At the DFT (r2SCAN) level, Al12 Mn1(0 0 1) surface (Im-3) (7.4 Å thick layer) shows a surface energy of 1.24 J/m2.